La₂MnNi₂ (space group Immm); r2SCAN; ρλ figure of merit along the worst transport axis 32.0 ×10⁻¹⁶ Ω m²
La₄Bi₃Sb (space group P2/c); r2SCAN+rVV10; ρλ figure of merit along the worst transport axis 230 ×10⁻¹⁶ Ω m²
Ta5Ir4Au (space group P4/mmm); r2SCAN; ρλ figure of merit along the worst transport axis 13.3 ×10⁻¹⁶ Ω m²
TaPt₃Zn₂ (space group P4/mmm); r2SCAN; ρλ figure of merit along the worst transport axis 12.1 ×10⁻¹⁶ Ω m²
Ta6TeSe2 (space group C2/m); r2SCAN+rVV10; ρλ figure of merit along the worst transport axis 41.3 ×10⁻¹⁶ Ω m²
La₉Al₃N₂ (space group P3̄m1); r2SCAN; ρλ figure of merit along the worst transport axis 27.7 ×10⁻¹⁶ Ω m²; transport spin polarization -9 %
Y₃MgIn (space group Cmcm); r2SCAN; ρλ figure of merit along the worst transport axis 41.7 ×10⁻¹⁶ Ω m²; transport spin polarization 16 %
Y₃Pd₂Sn₄ (space group C2/m); r2SCAN; ρλ figure of merit along the worst transport axis 28.8 ×10⁻¹⁶ Ω m²
Ti₂Ta₃W₂ (space group C2/m); r2SCAN; ρλ figure of merit along the worst transport axis 13.9 ×10⁻¹⁶ Ω m²
V₅CrRu₆ (space group Cmmm); r2SCAN; ρλ figure of merit along the worst transport axis 13.8 ×10⁻¹⁶ Ω m²; transport spin polarization -9 %
Y₅Bi₄Te (space group Immm); r2SCAN+rVV10; ρλ figure of merit along the worst transport axis 40.8 ×10⁻¹⁶ Ω m²
Mn₆RuIr (space group P4/m); r2SCAN; ρλ figure of merit along the worst transport axis 15.2 ×10⁻¹⁶ Ω m²